Computed values

[r²SCAN-D4/SMD//B3LYP-D4 with no outer waters] aqueous conversion of [Ga(C6H4O2)(OH)(H2O)3] (octahedral, singlet, ligand bound by 2 phenolic O) to [Ga(C6H4O2)(OH)(H2O)2] (trigonal bipyramidal, singlet, ligand bound by 2 phenolic O), balanced by liquid water; ligand, in any protonation state: catecholate (remark: not checked against measurements): standard Gibbs free energy change at 25 °C = 4.4 kJ/mol
[LAK on r²SCAN geometries] InGaZnO₄ in the amorphous phase, O atom (bonded to 1 Ga and 3 Zn; 3.09 Å from the defect) at an O vacancy holding one H (charge +1; as H on metal; the missing O was bonded to 1 Ga and 2 Zn; nearest metals Ga at 1.7 Å, Zn at 2.2 Å, Zn at 2.3 Å, Ga at 3.2 Å and Ga at 3.4 Å) (remark: such values missed their lab check; a learned potential made the glass): ¹⁷O quadrupole coupling C_Q (eQV_zz/h) = -2.27 MHz
[PBEsol] nickel monosilicide (NiSi) in Pnma, randomly distributed C interstitials, c = 12.0/100 per lattice site, initialized at the position found in a DFT site search (remark: the interstitials may not be on their most stable site; a cell changed shape, which a film might not allow; not fully relaxed): volumetric mass density = 5.83 g/cm^3, volume change relative to the perfect crystal with the same number of lattice sites (uncertainty at least 0.5 percentage points) = 7.8 %
[B2GP-PLYP-D3(BJ)//ωB97X-D3(BJ)] the gas-phase dissociative electron attachment e⁻ + ZnCl(OiPr) → ZnCl⁻ + OiPr (remark: not checked against measurements): 0 K thermochemical threshold energy = 1.55 eV
[r²SCAN-D4//ωB97X-D3(BJ)] dissociative attachment process e + SbOBr₂ → O⁻ + SbBr₂ in the gas phase (remark: not checked against measurements): 0 K thermochemical threshold energy = 1.62 eV
[RPBE//rev-vdW-DF2] Cl adatom on Rh(211) precovered with 23.4 Si atoms per nm², A = 1.07 nm² (remark: the same calculation in rev-vdW-DF2 missed its lab check on clean surfaces; the surface itself rearranges; the layer rearranges into a lower form than its reference; an adsorbed state may be short-lived; the layer has a lower arrangement that the search missed): surface binding energy of the adsorbate, E_b (negative if bound) = -2.97 eV, coverage-induced change in adsorption energy from the clean surface (positive if weaker) = 0.43 eV
[PBE0-D3(BJ)//ωB97X-D3(BJ)] protolytic elimination of HF from MoF₆ + H₂O₂ to form Mo(OOH)F₅ in the gas phase (remark: the same calculation in ωB97M-V missed its lab check on transition metals' reaction enthalpies): molar reaction enthalpy Δ_rH at T = 298 K = -6.6 kJ/mol
[PBEsol ΔSCF on r²SCAN+rVV10 geometries] bare C54-TiSi2(001), C atom (bonded to 2 C and F, and to Si of the surface) of intact adsorbed hexafluorobutadiene, coverage 0.64 per nm² (remark: its lab check passed, but had no case like this; the thin slab distorts; the surface is metastable, as it has a lower form; at best metastable, as a reacted form is lower): C 1s core-level binding energy relative to E_F (calibrated against one experimental peak) = 286.08 eV
[r²SCAN+rVV10] amorphous SiO₂ surface bearing 4.1 Si-CH₃ groups per square nanometer, etch step (*O)2Si(CH3)2 + HF(g) → (*O)SiF(CH3)2 + *OH (HF breaking the Si-O back bond), at the silicon atom that originally has 1.64 and 1.65 Å Si-O bonds and 1.84 and 1.85 Å Si-C bonds, losing the 1.65 Å bond, 1.45 nm² per cell (remark: one patch of a glass that a learned potential made; one site of one small amorphous model; charges from the smooth valence density): sum of the Bader charges of the atoms from the gas phase at the TS = -0.11 e
[rev-vdW-DF2] bare m-ZrO₂(1̄11) surface, ordered monolayer of the carboxylic acid C11H5F17O2 (R-COOH → RCOO* + H*, R = 1H,1H,2H,2H-perfluorodecyl, H* on a surface anion), areal density 3.38 nm⁻², 3-molecule supercell (remark: this kind of calculation missed its lab check): SAM thickness (uncoated surface's top atom to molecules' top atom, H atoms excluded) = 13.4 Å
[B2GP-PLYP-D3(BJ)//ωB97X-D3(BJ)] the gas-phase dissociative electron attachment e⁻ + GaMe2(NMe2) → GaMe(NMe2)⁻ + CH3 (remark: not checked against measurements): 0 K thermochemical threshold energy = 2.03 eV
[HSE06//r²SCAN+rVV10] Si₀.₅Ge₀.₅(100)-(2×1) with one H per dimer atom, after substituting F for 6.5 H per nm², reaction H(surface) + HF(g) → F(surface) + H2(g), cell area 1.23 nm² (remark: r2SCAN+rVV10 missed its lab check on metals; a rebuilt layer, which a real surface needn't reach; one random arrangement of the alloy): average reaction energy from zero to this coverage = -0.59 eV, average ΔE of reaction over the coverage range from 4.9 per nm² to the present coverage = -0.46 eV
[r²SCAN] polar o-ZrO₂ with 6.25% of the cations replaced by Sc and 1.56% of the O sites left vacant as compensation, (111)-oriented film at 0% epitaxial strain, biaxial, one Zr₃₀Sc₂O₆₃ special quasirandom structure, uniform switching through the Pbcm phase, oxygen ions passing through the cation planes (remark: not checked against measurements): polarization switching barrier = 144.8 meV per formula unit, end-point energy difference of the switching path (final minus initial) at fixed dopant arrangement = 1.5 meV per formula unit, spontaneous polarization P_s (half the switched charge along c) = 67.6 μC/cm2
[r²SCAN+rVV10//rev-vdW-DF2] dissociation of adsorbed MoBr₄ into adsorbed MoBr₃ and Br on Br-precovered Mo(110) (5.3 Br atoms per nm²), A = 1.12 nm² (remark: the same calculation in rev-vdW-DF2 missed its lab check on clean surfaces' barriers; the layer rearranges into a higher form than its reference, and a lower one may exist; the barrier may be too high, as the path starts above the reactants' lowest state; no saddle, and the path may rise further): highest energy on the proposed pathway, referenced to products adsorbed on separate slabs = 1.18 eV
[RPBE//rev-vdW-DF2] CH₃CHCHC adsorbate on Mo₃Si(110), Si-terminated (remark: the same calculation in rev-vdW-DF2 missed its lab check): formation energy referenced to gas-phase CH₄ and H₂ = 4.75 eV
[ωB97X-D3(BJ)] the reactant complex of the gas-phase reaction CH3CH2OH + SiCl(OSiH3)3 → HCl + Si(OSiH3)3(OCH2CH3), singlet; second reactant: a molecular model of a chloride; surface modeled: silica: separation of the silicon and oxygen atoms between which the reaction forms a bond = 3.12 Å, Mayer bond order (MBO) of the Si–O bond created during the reaction = 0.00
[r²SCAN-D4//PBE0-D3(BJ)] gas-phase reaction Si(NMe2)3(OSiH3) → Si(NMe2)2(OSiH3) + NMe2 (remark: not checked against measurements): DH_298 (bond dissociation enthalpy) = 381.0 kJ/mol
[HSE06 on r²SCAN geometries] a-InGaZnO (In:Ga:Zn = 5:1:3), O atom (bonded to 4 In; 3.50 Å from the defect) at an O vacancy (charge 0; the missing O was bonded to 4 In; nearest metals In at 1.8 Å, In at 2.2 Å, In at 2.3 Å, In at 2.5 Å and In at 3.7 Å) (remark: such values missed their lab check; a learned potential made the glass): ¹⁷O quadrupole coupling C_Q (eQV_zz/h) = 0.30 MHz
[harmonic transition-state theory on optB88-vdW//rev-vdW-DF2] reaction IrH* + H* → Ir* + H₂* on Ir(111) (remark: the same calculation in rev-vdW-DF2 missed its lab check on barriers; probably too high; no saddle, and the path may rise further): log10(k_f/s⁻¹) at 200 °C, per site at unit coverages = 5.6, log10(k_f/s⁻¹) at 300 °C, per site at unit coverages = 7.4, log10(k_f/s⁻¹) at 400 °C, per site at unit coverages = 8.7, log10(k_rev/s⁻¹) at 300 °C, per site at unit coverages = 12.4
[r²SCAN+rVV10] ruthenium (0001) bearing a complete H adlayer in the fcc positions, surface Ru atom (bonded to H and 9 Ru, and to O of the adsorbate; level with the adsorbate-free surface's top heavy atom) beside intact adsorbed O3, adsorbate coverage of 0.99 per nm² (remark: at best metastable, as a reacted form is lower; a bond of the surface opens): length of the Ru–H bond = 1.94 Å, d_min(Ru–Ru) = 2.60 Å, max. Ru-Ru bond distance = 2.78 Å, Ru(surface)-O(adsorbate) bond distance = 2.02 Å
[a collision-limit estimate on PBE0-D3(BJ) with Lindemann falloff] gas-phase reaction Ir(cod)Cp → Ir(cyclo[CH2CH2CHCHCH2CHCHCH])Cp + H, cod: 1,5-cyclooctadiene (remark: not checked against measurements): upper bound on the rate constant as log10(k/s⁻¹), 300 °C, 100 Pa N₂ = -16.1
[rev-vdW-DF2] vacancy of S beside a vacancy of S across the layer in free-standing monolayer GeS (puckered) (remark: an unsure charge correction; its spin or shape changed in this method; such values missed their lab check): (2+/+) level relative to the valence band maximum = -0.51 eV, (2+/+) level's depth below the conduction band minimum = 2.17 eV, absolute (+2/+1) transition level (vacuum level = 0) = -5.67 eV
[ωB97M-V/SMD//B3LYP-D4] second transition state in the aqueous cleavage of the Si-B bond of SiH2(OH)-BH3⁻ (a cluster model of boron-doped silicon) by OH⁻, 3 further explicit waters, etchant at 1 mol/L, direct path with no adduct; at this point: Si-O forms, Si-B breaks and H transfer (remark: continuum solvation is poor at so high a charge): WBI of the Si–B bond to the leaving group = 0.20, central Si atomic charge (IAO) = 1.24 e, IAO charge on the leaving B = -0.34 e, WBI of the forming Si–O bond = 0.10
[HSE06-D3(BJ)//r²SCAN+rVV10] a-Al₂O₃ with an OH site density of 7.2 sites/nm², reaction [C4H9O3P]H* + MoF6 → [C4H9O3P]MoF5* + HF at a full inhibitor layer of butylphosphonic acid (bound by BuPO3H2 + OH* → PC4H10O3* + H2O; 5.4 per nm²), supercell area of 1.11 nm² (remark: not checked against measurements; one patch of a glass that a learned potential made; the reference layer relaxed to a lower form; the slab has a lower form): E_TS relative to the separated reactants = 1.40 eV, activation energy from the adsorbed state = 1.77 eV, E(adsorbed products) − E(separated reactants) = 0.65 eV, overall energy change of reaction from isolated reactants to isolated products = 0.51 eV
[HISS] zinc-blende InP in F-43m, vacancy of P, net spin 0 μB at charge +1 and 1 μB at charge 0 (remark: one charge is never the lowest (negative U); such barriers missed their lab check, and real ones can be far lower): classical barrier for electron capture at charge state +1 (configuration-coordinate diagram) = 0.02 eV, Marcus electron-capture barrier, q = +1 = 0.02 eV, classical hole-capture energy barrier from the crossing of the configuration-coordinate curves, initial charge 0 = 1.90 eV, Marcus barrier for hole capture in charge state 0 = 0.63 eV
[HSE06-D3//r²SCAN+rVV10] SiF₄ on fluorinated monoclinic HfO₂(001) with F_br at 7.6 nm⁻², molecularly adsorbed at 0.95 per nm² (remark: not checked against measurements; one of several forms of this termination; the surface is metastable, as it has a lower form; at best metastable, as a reacted form is lower in r2SCAN+rVV10): adsorption energy, negative when adsorption is favourable = -1.03 eV
[RPBE//rev-vdW-DF2] surface reaction HCOOH_ads → COOH_ads + H_ads on single-crystal Co(0001) (remark: not checked against measurements): ΔE_rxn (species adsorbed separately) = -0.12 eV
[HSE06-D3(BJ)//r²SCAN+rVV10] non-crystalline Si₃N₄ with 4.3 surface NH₂ and 4.3 surface NH per square nanometer, reaction [C7H5O2]* + MoO2Cl2 → Cl* + [C7H5O2]MoO2Cl at a full inhibitor layer of benzoic acid (bound by PhCOOH + NH2* → C7H5O2* + NH3; 4.3 per nm²), supercell area of 1.16 nm² (remark: not checked against measurements; its edge-sharing tetrahedra may be unusually reactive; one patch of a glass that a learned potential made; the slab has a lower form): E(adsorbed products) − E(separated reactants) = 0.22 eV, overall energy change of reaction from isolated reactants to isolated products = 0.59 eV
[ωB97M-V/SMD//B3LYP-D4] aqueous cleavage of the Zr-O bond of Zr(OH)3-OSi(OH)3 (a cluster model of a silicate of Zr) by acid hydrolysis with H3O⁺, extra explicit H2O: 3, etchant: 1 mol/L, reaction type: hydrolysis (remark: this method missed its lab check; includes the metal's uptake of water; the metal may hold too few waters; forms with a further bridge, which can be much lower, were left out): ΔG_RC relative to isolated reactants (T = 25 °C) = -60.3 kJ/mol, relative Gibbs free energy of the Zr–O cleavage TS at 25 °C (separated reactants = 0) = 3.4 kJ/mol, G_rel of the product complex (25 °C, reference: infinitely separated reactants) = -36.0 kJ/mol
[ωB97X-D3(BJ)] the gas-phase protolysis Pt(CH2CHCH2)2 + CH3OH → Pt(CH2CHCH2)(CH3O) + CH3CHCH2: ΔS of reaction at 1 bar and 298 K = 43.7 J/(mol K), zero-point energy correction to the reaction enthalpy = -1.7 kJ/mol
[ωB97X-D3(BJ)] Al(CH₃)₂Cl + SiH₂Cl₂ → Al(SiHCl₂)(CH₃)₂ + HCl silylation transition state in the gas phase, on the singlet potential energy surface: length of the Al-Cl bond being cleaved = 2.48 Å, Al–Cl Mayer BO (bond being broken) = 0.46, length of the H-Si bond being cleaved = 2.11 Å, H–Si Mayer BO (bond being broken) = 0.21, bond-forming Al···Si distance = 2.53 Å, Al–Si Mayer bond order (forming bond) = 0.56
[PBE0-D3(BJ)//ωB97X-D3(BJ)] splitting of a free SnCl(OH) molecule into neutral Sn(OH) and Cl fragments (remark: not checked against measurements): energy required to break the bond at T = 0 K = 4.14 eV